First-principles data

compound  space group  system  theory  remark  result
NbW₃Si₈  P4/mmm, no. 123  As_Si defect (site 4 of 4), 1 out of 32  DFT-HSE06  -  density of states within about 0.4 eV of the Fermi level 0.150 states/eV per atom
Nb₆CP₂ (110)  C2/m, no. 12  d_slab = 6.3 Å  DFT-HSE06  -  work function 3.7 eV
chromia  -  (010) thin film, ca. 8 Å thick, outermost chromium exchanged for vanadium  DFT-r2SCAN  -  net moment 1.0 μB/atom
titanium trichloride  -  2D slab  PBEsol+SOC  -  largest spin moment on one atom 0.819 μB; largest orbital moment on one atom, in size 0.021 μB
InGa5Sb6  P2  Ti substituting for Ga (site 2 of 3), 1 in 10  r2SCAN+D3(BJ)  -  net spin moment of the cell 1 μB; largest spin moment on one atom 0.924 μB
ordered Ta₀.₁₈₇₅Nb₀.₈₁₂₅  Amm2, no. 38  Sc_Ta defect (next to 6 Nb and 2 Ta), 1 out of 6  DFT-PBEsol  -  density of states within about 0.4 eV of the Fermi level 1.402 states/eV per atom
Mg₃ZrIr₄  P4/mmm, no. 123  -  vdW-DF  -  density of states within about 0.4 eV of the Fermi level 0.395 states/eV per atom
Cu2SnP2  P-3m1  (11-20) surface, 5.7 Å film  DFT-r2SCAN  -  mean distance to the nearest neighbour 2.374 Å; distance between the film's outermost nuclei 3.896 Å; shortest distance between two atoms 2.288 Å
ordered GeS₀.₂₅Se₀.₇₅  -  B_Ge defect (site 3 of 4) in a sheet, 1 out of 16  DFT-HSE06  doubtful  computed widest gap near the Fermi level 0.500 eV; net spin moment of the cell 1 μB
LiAgHgSiSe₄  Pc, no. 7  -  DFT-HSE06  -  computed band gap 1.8 eV
Mg₃La₃Au₂In  P-62m, no. 189  -  MACE-MPA-0 (machine-learned potential)  -  energy of formation -0.6 eV/atom
La₂NiGeO₆  C2/m, no. 12  neutral Liᵢ defect, 30-atom supercell  DFT-r2SCAN  not the ground state  largest shift of a host atom 0.552 Å
Sr₈Sn₄PO₁₅  Cmm2, no. 35  -  DFT-r2SCAN  -  lattice constant a 8.467 Å; lattice constant b 8.491 Å; lattice constant c 12.35 Å
chalcopyrite copper aluminum ditelluride  -  -  DFT-PBEsol  -  bulk modulus 58 GPa
CaPd₂Ga₃  P6/mmm, no. 191  Y_Ca defect, 1 out of 6  r2SCAN+SOC  doubtful: it includes the strain energy of another functional's geometry  substitution energy -0.6 eV
MgSc4AgZn2  R-3m  (11-20) surface, 7.2 Å film  DFT-r2SCAN  -  density of states within about 0.2 eV of the Fermi level 1.089 states/eV per atom
MgPbSnS₃  P3m1, no. 156  -  PET-OMat-S (machine-learned potential)  -  volume 23 Å³/atom
Ni2CuTe6  C2/m  -  r2SCAN+rVV10  doubtful: it includes the strain energy of another functional's geometry  energy of formation -0.2 eV/atom
Hf₅Mn₄Ga (110)  P4/mmm, no. 123  d_slab = 6.7 Å  DFT-PBEsol  -  net moment 0.6 μB/atom
Ag3ICl2Br6  C2/m  -  PBEsol+D3  doubtful: it includes the strain energy of another functional's geometry  energy of formation -0.4 eV/atom
Ti3Pt2NiSi3  Imm2  (010) surface, 12.2 Å film  DFT-r2SCAN  -  ionization energy 4.4 eV
Zr₂TaSnSe₈  Pm, no. 6  2D slab, layer count 2  HISS  -  work function 5.5 eV
Cu₂SnCl₆  R3, no. 146  I_Cl defect (site 2 of 2), 1 out of 24  r2SCAN+D3(BJ)  -  computed widest gap near the Fermi level 2.269 eV; computed gap between filled and empty levels 0.955 eV
ordered GaP₀.₇₅As₀.₂₅  Cc, no. 9  neutral Hᵢ defect, 32-site supercell, all Δμ = 0 relative to the elemental phases  SevenNet-0 (machine-learned potential)  -  defect formation energy 0.6 eV
SrNbIr2Al  I-4m2  neutral Ir interstitial, 25-atom cell  DFT-r2SCAN  -  density of states within about 0.4 eV of the Fermi level 0.623 states/eV per atom
Ti₂Si  I4/mcm, no. 140  Zn_Si defect, 1 out of 8  DFT-HSE06  -  density of states within about 0.4 eV of the Fermi level 0.459 states/eV per atom
Al2SiSe  I-42d  -  DFT (LDA)  doubtful: it includes the strain energy of another functional's geometry  energy of formation -0.3 eV/atom
CaPt₂In  P6₃/mmc, no. 194  -  DFT-HSE06  doubtful: it includes the strain energy of another functional's geometry  energy of formation -0.8 eV/atom
In₆AlGaPtO₈  F-43m, no. 216  -  DFT-PBEsol  doubtful  mean electronic relative permittivity 7.339; long-wavelength refractive index (mean over directions) 2.709
eta2-AlCu  -  Cd_Al defect (next to 5 Al and 6 Cu), 1 out of 15  DFT-r2SCAN  -  substitution energy 0.6 eV
Nb₃V₈Ru  R3m, no. 160  -  DFT-PBEsol  -  density of states within about 0.4 eV of the Fermi level 0.917 states/eV per atom; shear modulus (Hill average) 71.55 GPa; Young's modulus (Hill average) 192.5 GPa; elastic constant C11 303.0 GPa; elastic constant C12 158.4 GPa; elastic constant C13 161.1 GPa
strontium pyrophosphate  C2/m, no. 12  -  DFT-HSE06  -  computed widest gap near the Fermi level 6.728 eV; computed gap between filled and empty levels 6.728 eV